{"compound": "bimolecular oxidative-addition reaction between RhCl3(g) and SiHCl3(g) producing RhH(SiCl3)Cl3(g)", "method": "ωB97X-D3(BJ)", "remark": "a ground state's spin is unsure", "Hirshfeld charge of Rh in the first reactant [e]": 0.47}
{"compound": "reaction Si2H6* → 2 SiH3* on Ni-terminated δ-Ni2Si(100) (axes b < a < c) precovered with 5.7 Cl per nm²", "system": "slab cell with a surface area of 1.05 nm²", "method": "harmonic transition-state theory on rev-vdW-DF2", "remark": "this method missed its lab check on clean surfaces' barriers; the layer rearranges into a higher form than its reference, and a lower one may exist; it may split as it lands; a lower path, on which other bonds change too, may exist", "decadic logarithm of the forward rate coefficient in s⁻¹ at 200 °C": 1.7, "decadic logarithm of the forward rate coefficient in s⁻¹ at 300 °C": 3.5, "decadic logarithm of the forward rate coefficient in s⁻¹ at 400 °C": 4.8}
{"compound": "In vacancy near the interface of Al2O3 on cation-terminated In0.5Ga0.5As(001)", "system": "9.3 Å into the In0.5Ga0.5As from interface 2, the lower cation-terminated (001) face of In0.5Ga0.5As against Al2O3, at a site bonded to 4 As", "method": "hybrid DFT (HSE06)", "remark": "one site in one model; this method missed its lab check", "U_eff = E(q+1) + E(q−1) − 2E(q) at q = -2 [eV]": 0.28}
{"compound": "purple gold", "space_group": "Fm-3m", "system": "suspended (110)-oriented film, 0.85 nm in thickness,, 4-atomic-layer film with current flowing along [1-10] at 300 K", "method": "RPBE on rescaled r2SCAN geometries", "remark": "not checked against measurements", "ballistic conductance per unit width at E − E_F = -0.2 eV [G₀/nm]": 9.34, "ballistic conductance per unit width at E − E_F = -0.1 eV [G₀/nm]": 8.35, "ballistic conductance per unit width at E − E_F = +0.1 eV [G₀/nm]": 7.97, "ballistic conductance per unit width at E − E_F = +0.2 eV [G₀/nm]": 7.46}
{"compound": "polar orthorhombic (Pca21) Hf0.5Zr0.5O2 with Tb on 6.25% of the cation sites and compensating vacancies on 1.56% of the O sites", "system": "stress-free, one quasi-random Hf15Zr15Tb2O63 cell, single domain, axis 1 the long one and 3 along the polarization as counted from fluorite", "method": "DFT-LDA", "remark": "not checked against measurements", "e33 piezoelectric coefficient [C/m2]": -1.57, "e31 piezoelectric coefficient [C/m2]": -0.93, "e32 piezoelectric coefficient [C/m2]": -1.50, "e15 piezoelectric coefficient [C/m2]": -0.11, "e24 piezoelectric coefficient [C/m2]": 0.72}
{"compound": "amorphous In-Ga-Zn-O (In:Ga:Zn = 3:2:1)", "system": "O atom (neighbours In at 2.01 Å (which has 5 O), In at 2.11 Å (5 O), In at 2.19 Å (5 O); 2.63 Å from the defect) at an O vacancy (charge +2; the missing O was bonded to 3 In and 1 Ga; nearest metals In at 2.3 Å, In at 2.4 Å, Ga at 2.4 Å, In at 2.5 Å and Ga at 3.7 Å), broadening width 1 eV, energies corrected to reproduce the experimental peak in ZnO", "method": "r2SCAN with a full core hole", "remark": "such values missed their lab check; a learned potential made the glass", "O K-edge absorption threshold (taken at a cross-section of 0.25 Mb) [eV]": 530.45, "spectral centroid E_c of the oxygen K-edge absorption in the range 528 to 548 eV [eV]": 538.29, "1st peak energy in O K-XANES (of 4 peaks) [eV]": 532.8, "O K-edge XAS peak position (peak 2 of 4) [eV]": 538.6, "hν at O K-edge XAS peak 3 of 4 [eV]": 539.9, "position of the 4th of 4 absorption peaks at the O K edge [eV]": 544.9}
{"compound": "amorphous In-Ga-O with In:Ga = 1:2", "system": "O atom (bonded to 1 In and 2 Ga at 1.85 to 2.11 Å) (the higher in coupling of 2 such), quenched, defect-free, sample ID 5", "method": "LAK on r2SCAN geometries", "remark": "such values missed their lab check; a learned potential made the glass", "electric quadrupole coupling constant C_Q of the O-17 nucleus [MHz]": 5.48}
{"compound": "H transfer from adsorbed HCOOH to the surface, leaving adsorbed COOH, on Rh(211) already bearing 1.7 MeCp ligands per square nanometer", "system": "slab cell with a surface area of 1.78 nm²", "method": "optB88-vdW//rev-vdW-DF2", "remark": "the same calculation in rev-vdW-DF2 missed its lab check on clean surfaces' barriers; the layer has a lower arrangement that the search missed; any barrier to entering the layer is left out; no saddle, as the path falls straight to the products", "maximum energy along the proposed reaction path, relative to the gas-phase reactant [eV]": -0.93}
{"compound": "gaseous NiCl(NH2)", "system": "name: amidochloronickel", "method": "binary-encounter-Bethe (BEB) theory on G0W0 levels//ωB97X-D3(BJ)", "remark": "not checked against measurements", "total ionisation cross section σ_ion for 12 eV electrons [Å²]": 0.357, "total ionisation cross section σ_ion for 15 eV electrons [Å²]": 1.50, "total ionisation cross section σ_ion for 20 eV electrons [Å²]": 3.39, "total ionisation cross section σ_ion for 30 eV electrons [Å²]": 6.07, "total ionisation cross section σ_ion for 50 eV electrons [Å²]": 8.54, "total ionisation cross section σ_ion for 70 eV electrons [Å²]": 9.28}
{"compound": "amorphous In-Ga-O with In:Ga = 2:1", "system": "O atom (bonded to 3 In; 1.83 Å from the defect) at interstitial H (charge +1; as a hydroxyl; nearest metals In at 2.5 Å, In at 2.5 Å, In at 2.6 Å, In at 2.9 Å and Ga at 3.0 Å)", "method": "HSE06 on r2SCAN geometries", "remark": "such values missed their lab check; a learned potential made the glass", "electric quadrupole coupling constant C_Q of the O-17 nucleus [MHz]": 4.97}
{"compound": "Ca,Ta-codoped polar orthorhombic Hf0.5Zr0.5O2 (Pca2₁) with 3.12% Ca and 6.25% Ta on the cation sites", "system": "σ = 0, single SQS configuration, Zr15Hf14Ta2CaO64", "method": "DFT-LDA", "mean static k value at fixed strain": 23.1, "low-frequency dielectric constant along [100], the long axis, at constant strain": 20.5, "static relative permittivity ε_r along the b axis at constant strain": 25.6, "ε_33^S (static, polar axis c)": 23.3}
{"compound": "clean (111) surface of iridium", "system": "gain peak (mostly the umbrella of CH3 bonded to Pt) in the infrared difference spectrum (after less before, reacting groups only, field normal to the surface, 20 cm-1 line width) of the step Pt(MeCp)Me3 → C9H15Pt* + H* (Pt(MeCp)Me3 dissociates at a C-H bond of the ring's methyl), 1.0 nm² per periodic cell", "method": "r2SCAN+rVV10", "remark": "not checked against measurements; the product may have lower forms", "IR intensity gain per cell, expressed as a single line of equal peak height [km/mol]": 40}
{"compound": "formation of solid MoSi2 from Mo(C6H6)2(g) and 2 SiH4(g) with release of C6H6(g), 3 C2H2(g) and 4 H2(g)", "method": "CCSD(T) with measured sublimation enthalpies and rev-vdW-DF2's formation energy of the solid", "ΔH_r at 298 K [eV]": 2.62}
{"compound": "bare 4H-SiC(11-20)", "system": "surface C atom (bonded to 3 Si, and to Hf of the adsorbate; level with the adsorbate-free surface's top heavy atom) beside intact adsorbed Hf(NMe2)4, coverage 0.93 per nm²", "method": "r2SCAN+rVV10", "remark": "partly dissociated, with a bond stretched by over 18%", "length of the shortest carbon–silicon bond [Å]": 1.82, "longest C–Si bond [Å]": 1.90, "substrate–adsorbate bond distance d(C–Hf) [Å]": 2.18}
{"compound": "hydroxylated α-cristobalite SiO2(101) (single silanols, 4.9 OH/nm²)", "system": "band of the rock of CH2 bonded to C and Zn (mixed with the motion of the slab's own bonds; one mode per cell) at the reacting site after the step O-SiMe3* + ZnEt2 → O-ZnEt* + SiMe3Et (earlier: SiMe3(NMe2) binds at O-H and loses NMe2 as HNMe2), 1.6 nm² per periodic cell", "method": "rev-vdW-DF2", "remark": "such values missed their lab check in r2SCAN+rVV10; the product may have lower forms; less sure, as it couples to atoms that were held", "harmonic normal-mode frequency [cm-1]": 636}
{"compound": "displacement of 3 H2O from [Zr(OH)2(H2O)6]²⁺(aq) by C3H4O4(aq) to form [Zr(C3H3O4)(OH)(H2O)4]²⁺(aq)", "system": "ligand, in any protonation state: malonate", "method": "DLPNO-CCSD(T)/CBS//B3LYP-D4 plus ωB97M-V/SMD solvation with no outer waters", "remark": "not checked against measurements, and ωB97M-V/SMD's mean absolute error on binding constants is 9.3 log units", "log K at 25 °C": 6.1}
{"compound": "Al8SbAs7", "space_group": "F-43m", "system": "Nb substituting for Al (NbAl), ordered alloy, 16e, As×4 at 2.48 Å on average", "method": "DD-RSH-CAM", "FWHM at room temperature of the luminescence from electron capture by a centre of charge +1 [eV]": 0.22}
{"compound": "gaseous i-C3F7I", "system": "name: heptafluoro-2-iodopropane", "method": "G0W0@ωB97X-D3(BJ)//ωB97X-D3(BJ)", "remark": "not checked against measurements", "binding energy of the occupied level numbered 11 from the HOMO, degenerate sets counted once [eV]": 20.9, "binding energy of the occupied level numbered 12 from the HOMO, degenerate sets counted once [eV]": 21.3, "binding energy of the occupied level numbered 13 from the HOMO, degenerate sets counted once [eV]": 21.5, "binding energy of the occupied level numbered 14 from the HOMO, degenerate sets counted once [eV]": 22.6, "binding energy of the occupied level numbered 15 from the HOMO, degenerate sets counted once [eV]": 23.3, "binding energy of the occupied level numbered 16 from the HOMO, degenerate sets counted once [eV]": 24.6}
{"compound": "outward O diffusion at W(100)", "system": "O_sub → O_ads at 1.2 atoms nm⁻², minimum-energy sites, subsurface site taken within the first 2.15 Å", "method": "r2SCAN+rVV10 on rescaled rev-vdW-DF2 geometries", "remark": "the same calculation in rev-vdW-DF2 missed its lab check", "ZPE-uncorrected overall barrier [eV]": 0.69}
{"compound": "a regular Si-Si bond with added F near the interface of SiO2 on Si0.5Ge0.5(001) strained to Si", "system": "1.6 Å into the Si0.5Ge0.5 from interface 1", "method": "DFT (r2SCAN)", "remark": "one site in one model; its depth differs with its charge; not checked against measurements", "passivation energy referenced to molecular F2 (negative = exothermic, E_F at mid-gap of Si0.5Ge0.5) [eV]": -3.14, "energy of passivation by HF with release of 1/2 H2 (exothermic if negative), Fermi level at mid-gap of Si0.5Ge0.5 [eV]": -0.32}
{"compound": "amorphous HfO2 with 6.7 F per nm²", "system": "Cl atom (bonded to Zr) of intact adsorbed ZrCl4, coverage 0.84 per nm²", "method": "r2SCAN+rVV10", "remark": "one small patch, and a learned potential made the glass; the surface is metastable, as it has a lower form; a bond of the surface opens", "d_Cl-Zr [Å]": 2.33, "height above the topmost non-hydrogen atom of the adsorbate-free surface [Å]": 2.0}
{"compound": "the reaction AlH(CH3)2* → AlH(CH3)* + CH3* on Al-terminated NiAl(100)", "method": "harmonic transition-state theory on r2SCAN+rVV10//rev-vdW-DF2", "remark": "the same calculation in rev-vdW-DF2 missed its lab check on barriers; the saddle has no imaginary mode on a rigid slab", "decadic logarithm of the forward rate coefficient in s⁻¹ at 200 °C": 12.4, "decadic logarithm of the forward rate coefficient in s⁻¹ at 300 °C": 12.4, "decadic logarithm of the forward rate coefficient in s⁻¹ at 400 °C": 12.4, "300 °C reverse rate constant per site at unit coverages, log10(k/s⁻¹)": 6.0, "base-10 logarithm of the reactive sticking coefficient at 300 °C": 0.0}
{"compound": "an extra Zn atom in amorphous ZrSiO4", "system": "mean over cells' lowest sites", "method": "r2SCAN+rVV10 on r2SCAN geometries", "remark": "not checked against measurements; a learned potential made the glass", "(+2/0) thermodynamic transition level above the valence band edge [eV]": 3.25}
{"compound": "intermediate in the aqueous cleavage of the Ge-Ge bond of Ge(GeH3)3-GeH3 (a cluster model of germanium) by F⁻ with NH4⁺", "system": "3 further explicit waters, etchant at 1 mol/L, its parts already together, direct path with no adduct; at this point: with the bond broken and a new group on the center", "method": "B3LYP-D4/C-PCM", "internuclear distance of the scissile Ge–Ge bond to the leaving group [Å]": 3.724, "Ge–F distance to the incoming group [Å]": 1.925, "bond angle between the newly attached and departing groups [°]": 175}
{"compound": "gas-phase protolysis SiH(N(CH3)2)3 + HBr → SiBr(N(CH3)2)3 + H2", "method": "PBE0-D3(BJ)//ωB97X-D3(BJ)", "ΔH_r(T = 298 K) [kJ/mol]": -103.3}
{"compound": "hydroxylated (110) face of rutile SnO2 with 4.7 terminal OH and 4.7 bridging OH per nm²", "system": "reaction O-InCl2* + H2O → O-InCl(OH)* + HCl (co-reactant's ligand exchange; following O-H* + InCl3 → O-InCl2* + HCl; the grafted In is bonded to one O and one OH of the surface), in-plane supercell area 1.29 nm²", "method": "HSE06-D3(BJ)//r2SCAN+rVV10", "remark": "not checked against measurements; other bonds change too; sensitive to the slab's thickness", "energy change on going from the separated reactants to the separated products [eV]": 0.65, "ΔE_des of the gaseous product [eV]": 0.45}
{"compound": "CH3CH2OH(a) → CH3CH2O(a) + H(a) on Ru(0001) precovered with 1.3 hexafluoroacetylacetonato ligands/nm²", "system": "1.59 nm² cell, hfac: hexafluoroacetylacetonate", "method": "rev-vdW-DF2", "remark": "not checked against measurements", "reaction energy relative to isolated adsorbed species, without coadsorbate interactions [eV]": -0.46}
{"compound": "an intermediate of the gas-phase ligand exchange VCl4 + Al(N(CH3)2)3 → V(N(CH3)2)Cl3 + Al(N(CH3)2)2Cl", "system": "doublet, with both the old and the new bonds, off the path", "method": "ωB97X-D3(BJ)", "r(Al–Cl) for the bond made in the reaction [Å]": 2.20, "Mayer bond order of the new Al–Cl bond made by the reaction": 0.78}
{"compound": "[Hg(C2H4NO2)(OH)(H2O)] in water", "system": "distorted seesaw, singlet, ligand bound by 1 amine N and 1 carboxyl O; ligand, in any protonation state: glycinate", "method": "ωB97M-V/SMD//B3LYP-D4 with no outer waters", "WBI(Hg–N_amine)": 0.36, "WBI(Hg–O_carboxyl)": 0.04, "Hg-OH bond order (Wiberg)": 0.46}
{"compound": "CuCl (110)", "system": "ligand transfer Cl* + Ga(CH3)3 → CH3* + GaCl(CH3)2, which hands CH3 to a top Cu atom (originally bonded to 3 Cl), 1.60 nm² slab cell", "method": "RPBE//r2SCAN+rVV10", "remark": "r2SCAN+rVV10 missed its lab check on barriers; a higher saddle may lie on the way; a lower path may exist; other bonds change too; the whole slab distorted, so it may not be the real surface", "E(TS) − E(adsorbed state) [eV]": 0.89, "E_TS − E_separated reactants [eV]": 1.31, "E_a,rev (from the adsorbed products) [eV]": 0.68}
{"compound": "(30-31) symmetric tilt grain boundary about the [1-210] axis in hcp Ti", "method": "DFT (r2SCAN)", "remark": "this method missed its lab check", "specific grain boundary energy [J/m2]": 0.61, "area-normalised excess volume [Å]": 0.15}
{"compound": "α-aluminium oxide", "space_group": "R-3c", "system": "Hg substituting for Al (HgAl), charge 0, spin 1/2, about C1 symmetry, nucleus: O with 3 Al at 1.87 to 2.02 Å and 1 Hg at 2.20 Å, with the most spin", "method": "r2SCAN on HSE06 geometries", "remark": "in a test radical the isotropic part was over 25% off the all-electron value", "isotropic part of the ¹⁷O hyperfine tensor [MHz]": -62.2, "¹⁷O anisotropic HFCC A_aniso (A∥ = A_iso + 2A_aniso) [MHz]": -39.2}